compound	space group	method	remark	computed E_gap [eV]
TiWO5	Pmm2, orthorhombic	PBEsol	doubtful: the gap is so narrow that the bands may be crossed or inverted	0.02